{"formula": "trivalent silicon defect bonded to three oxygen atoms near the SiO₂/Si(111) interface in model 2", "case": "1.2 Å into the amorphous SiO2 from interface 1", "xc": "r2SCAN", "remark": "one site in one model; shallow levels aren't counted", "stable defect charge state q from VBM to CBM of Si [e]": 0.00}